Calculated properties

We ran r2SCAN on HSE06 geometries on zinc at the silicon position in beta-silicon carbide (3C polytype, charge -1, spin 1/2, about C3v symmetry, nucleus: C with 3 Si at 1.82 to 1.84 Å and 1 Zn at 2.01 Å, 3.36 Å from the atom with the most spin, mean of 3 alike) (remark: in a test radical the isotropic part was over 25% off the all-electron value) and found that its isotropic ¹³C hyperfine coupling constant is 6.88 MHz and its axial component b of the carbon-13 hyperfine tensor (A∥ = a + 2b) is 5.25 MHz.